DFT results

Calculations on an O atom (bonded to 1 Ga at 1.82 Å and 2 Zn at 1.84 to 1.93 Å; 4.4 Å from the defect's centre; 1.3 Å into the amorphous InGa3Zn2O8 from the interface) at an O vacancy with added N (charge -1; 1.0 Å into the amorphous HfO2 from the interface) in a stack of a-HfO2/a-InGa3Zn2O8 stack with PBEsol ΔSCF on HSE06 geometries (remark: atoms' shifts narrowly missed their lab check; one small model of the interface) yield an EB − ⟨EB⟩ for O 1s (average taken inside the amorphous InGa3Zn2O8 without the defect) of -0.99 eV, an initial-state (IS) core-level shift ΔEIS of O 1s, with the mean binding energy inside the defect-free amorphous InGa3Zn2O8 taken as zero of -1.13 eV and an O 1s CLS, screening part (ref. mean line inside defect-free a-InGa3Zn2O8) of 0.14 eV.
Calculations on an O atom (bonded to 3 Al at 1.75 to 1.84 Å; 2.8 Å from the defect's centre; 3.6 Å into the amorphous Al2O3 from the electrode's outer plane) at interstitial O (2.0 Å into the amorphous Al2O3 from the electrode's outer plane) in a stack of amorphous Al2O3 between TaN(001) electrodes with 4.8 more O per nm² with LAK ΔSCF on r2SCAN geometries (remark: atoms' shifts narrowly missed their lab check; one small model of the interface; the stack has a lower, rebuilt form; includes a wider rearrangement of the stack; atoms move off their sites; the shift's zero is unsure by a few tenths of an eV) yield a shift in the oxygen 1s core-electron binding energy from its mean between 3 and 5.5 Å from the metal in defect-free amorphous Al2O3 of -0.92 eV.